Calculated properties

cesium trichlorostannate in R3c, No. 161 | r²SCAN+rVV10 | effective hole mass mh* along the direction of largest mass: 0.98 mₑ | VB1–VB2 splitting at the VBM: 1.58 eV | closest approach in energy of the next band to the lowest conduction band in the vicinity of the CBM: 0.00 eV | closest approach in energy of the top valence band to the next lower band around the VBM: 1.40 eV | heaviest directional mass among electrons and holes: 1.32 mₑ
TeSe5 in C2, No. 5 | r²SCAN | effective hole mass mh* along the direction of largest mass: 0.42 mₑ | VB1–VB2 splitting at the VBM: 0.41 eV | closest approach in energy of the next band to the lowest conduction band in the vicinity of the CBM: 1.46 eV | closest approach in energy of the top valence band to the next lower band around the VBM: 0.03 eV | direction-averaged effective mass of electrons or holes, whichever is heavier (r2SCAN): 0.30 mₑ | r2SCAN-calculated electron vs. hole anisotropy contrast: 1.2
Ba2BiI in R-3m, No. 166 | r²SCAN+rVV10 | effective hole mass mh* along the direction of largest mass: 2.48 mₑ | VB1–VB2 splitting at the VBM: 0.00 eV | closest approach in energy of the next band to the lowest conduction band in the vicinity of the CBM: 1.75 eV | closest approach in energy of the top valence band to the next lower band around the VBM: 0.00 eV
TlAlSe2 in I4/mcm | r²SCAN+rVV10 | effective hole mass mh* along the direction of largest mass: 3.76 mₑ | VB1–VB2 splitting at the VBM: 0.68 eV | closest approach in energy of the next band to the lowest conduction band in the vicinity of the CBM: 2.80 eV | closest approach in energy of the top valence band to the next lower band around the VBM: 0.45 eV | mean effective mass m* of the heavier charge carrier: 0.57 mₑ
copper selenophosphate in Pmn21, No. 31 | r²SCAN | effective hole mass mh* along the direction of largest mass: 1.40 mₑ | VB1–VB2 splitting at the VBM: 0.09 eV | closest approach in energy of the next band to the lowest conduction band in the vicinity of the CBM: 0.32 eV | closest approach in energy of the top valence band to the next lower band around the VBM: 0.01 eV | mean effective mass m* of the heavier charge carrier: 0.68 mₑ
SrCd2P2 in P-3m1 | r²SCAN | effective hole mass mh* along the direction of largest mass: 0.71 mₑ | VB1–VB2 splitting at the VBM: 0.00 eV | closest approach in energy of the next band to the lowest conduction band in the vicinity of the CBM: 0.06 eV | closest approach in energy of the top valence band to the next lower band around the VBM: 0.00 eV | energy separation between the CBM and the opposite-spin conduction band edge: 0.00 eV | splitting between the spin-up and spin-down valence band maxima: 0.00 eV
beta-BiI in C2/m | r²SCAN+rVV10 | effective hole mass mh* along the direction of largest mass: 10.5 mₑ | VB1–VB2 splitting at the VBM: 0.50 eV | closest approach in energy of the next band to the lowest conduction band in the vicinity of the CBM: 0.33 eV | closest approach in energy of the top valence band to the next lower band around the VBM: 0.31 eV | mean effective mass m* of the heavier charge carrier: 0.78 mₑ
perovskite strontium metagermanate | r²SCAN | effective hole mass mh* along the direction of largest mass: 1.72 mₑ | VB1–VB2 splitting at the VBM: 0.00 eV | minimum vertical separation between the two lowest conduction bands near the CBM: 5.00 eV | closest approach in energy of the top valence band to the next lower band around the VBM: 0.00 eV
SrCu2GeS4 in I222, No. 23 | r²SCAN | effective hole mass mh* along the direction of largest mass: 0.77 mₑ | valence-band DOS effective mass: 0.55 mₑ | VB1–VB2 splitting at the VBM: 1.57 eV | closest approach in energy of the top valence band to the next lower band around the VBM: 1.44 eV | heaviest directional mass among electrons and holes: 0.77 mₑ
FeGa4As4Se in Cm, No. 8 | r²SCAN+rVV10 | effective hole mass mh* along the direction of largest mass: 16.2 mₑ | VB1–VB2 splitting at the VBM: 0.17 eV | closest approach in energy of the next band to the lowest conduction band in the vicinity of the CBM: 0.22 eV | closest approach in energy of the top valence band to the next lower band around the VBM: 0.07 eV
MgZn2TeO6 in R3, No. 146 | r²SCAN | effective hole mass mh* along the direction of largest mass: 8.855 mₑ | VB1–VB2 splitting at the VBM: 0.28 eV
tellurium(IV) oxide in P21/c, No. 14 | r²SCAN | effective hole mass mh* along the direction of largest mass: 3.24 mₑ | smallest direct gap between the top two valence bands near the band edge: 0.31 eV | closest approach in energy of the next band to the lowest conduction band in the vicinity of the CBM: 0.68 eV
Rb2ZrBr6 in Fm-3m, No. 225 | r²SCAN+rVV10 | effective hole mass mh* along the direction of largest mass: 1.48 mₑ | VB1–VB2 splitting at the VBM: 0.00 eV | closest approach in energy of the next band to the lowest conduction band in the vicinity of the CBM: 0.00 eV | closest approach in energy of the top valence band to the next lower band around the VBM: 0.00 eV | energy separation between the CBM and the opposite-spin conduction band edge: 0.00 eV | splitting between the spin-up and spin-down valence band maxima: 0.00 eV
Pb3O4 in Pbam | r²SCAN | effective hole mass mh* along the direction of largest mass: 0.91 mₑ | VB1–VB2 splitting at the VBM: 0.77 eV
Bi3O2SI3 in P4mm, No. 99 | r²SCAN+rVV10 (remark: or more) | effective hole mass mh* along the direction of largest mass: 50 mₑ
indium monochloride in Cmcm, No. 63 | r²SCAN | effective hole mass mh* along the direction of largest mass: 1.48 mₑ | valence-band DOS effective mass: 0.66 mₑ | VB1–VB2 splitting at the VBM: 1.98 eV | closest approach in energy of the top valence band to the next lower band around the VBM: 1.81 eV | average in-plane hole effective mass: 0.24 mₑ